Calculated properties

- MgNbFe₂ (#225): GGA-PBEsol (remark: doubtful: the cell is unstable against strain in DFT) longitudinal speed of sound in a polycrystal 6.369 km/s, transverse speed of sound in a polycrystal 3.489 km/s, elastic Debye temperature 489.9 K
- PtNiSi₂ (#6), biaxially strained by +1.6% in the (001) plane, cell otherwise fixed: AM05 calculated band gap 0.00 eV
- RbHgNO₃Cl₂ (#194): SevenNet-l3i5 (machine-learned potential) formation energy -0.87 eV per atom
- PdNO2F6 (Cmmm): rev-vdW-DF2 formation energy -0.93 eV per atom
- Ti2Mn2Ni2GaAl (P-4m2): GGA-PBEsol volume 12.2 Å³ per atom
- Sc2In2AlN5 (R-3m), R-3m order with 25% unlike pairs: r²SCAN mean electron effective mass 0.66 electron masses
- Ti3Pt12Cu (P4/mmm): GGA-PBEsol density of states within about 0.4 eV of the Fermi level 0.578 states/eV per atom, shear modulus (Hill average) 111.1 GPa, Young's modulus (Hill average) 292.2 GPa, elastic constant C11 376.6 GPa, elastic constant C12 206.5 GPa, elastic constant C13 207.5 GPa
- MgGeZn₄O₆ (#143): GGA-PBEsol calculated smallest direct gap 1.962 eV